First-principles data

Ga-Zn-O in the amorphous phase (Ga:Zn at. ratio 1:5), Zn atom (bonded to 4 O; 3.66 Å from the defect) at an O vacancy holding two H (charge +2; as one H on metal and a hydroxyl; the missing O was bonded to 4 Zn; nearest metals Zn at 1.9 Å, Zn at 2.0 Å, Zn at 2.4 Å, Zn at 2.7 Å and Zn at 3.5 Å) by r²SCAN (remark: such values missed their lab check; a learned potential made the glass; the sign means little, as η is near 1) => ⁶⁷Zn quadrupolar coupling constant C_Q 26.0 MHz, EFG tensor asymmetry 0.97